## Y3Cu2Zn [P4/mmm]
DFT (r2SCAN) results
N(EF): 0.60 per eV per atom